free-standing ZrO2 slab (parent phase: tetragonal P42/nmc, orientation: (101), cation layers: 6), Sr one cation layer below the outermost, 1 Sr-for-Zr substitution and 1 missing O per 45 Å² cell, nothing adsorbed, axes of the 3.6 × 3.6 × 5.2 Å cell / r2SCAN on r2SCAN+rVV10 geometries (remark: the same calculation in r2SCAN+rVV10 missed its lab check; the doped film is only metastable with the dopants in the middle) / segregation energy from the film's middle (negative if favorable) -0.747 eV per Sr
a free-standing (001) film of 6 cation layers cut from polar orthorhombic (Pca21) Hf0.5Zr0.5O2, polar axis c, Hf and Zr in alternate planes, 1×2 cell, with 2 × (OH⁻ added on the positive face and H⁺ added on the negative face), doped with 1 Sr for Hf and 1 O vacancy per 53 Å² cell, dopants in the outermost cation layer at the polarization's positive face / one-shot HSE06 on r2SCAN+rVV10 orbitals and geometries (remark: the same calculation in r2SCAN+rVV10 missed its lab check; includes a lasting rearrangement of the host; the doped film is only metastable with the dopants in the middle) / segregation energy from the film's middle (negative if favorable) -1.131 eV per Sr